DFT results

Fe1 Pt4 [I4/m, no. 87] by EAM (force field) → minimum optical phonon frequency ω_min at the Γ point (imaginary modes negative) 90.96 cm-1
NbReMo2Se8 [Pmm2], +3% biaxial strain in the (010) plane by r2SCAN+rVV10 → minimum optical phonon frequency ω_min at the Γ point (imaginary modes negative) 23.22 cm-1
F6 N1 O2 V1 [Cmmm, no. 65] by optPBE-vdW → minimum optical phonon frequency ω_min at the Γ point (imaginary modes negative) 21.56 cm-1
As2 Ga4 P1 Sb1 [P-42m, no. 111] by DFT (LDA) → minimum optical phonon frequency ω_min at the Γ point (imaginary modes negative) 66.88 cm-1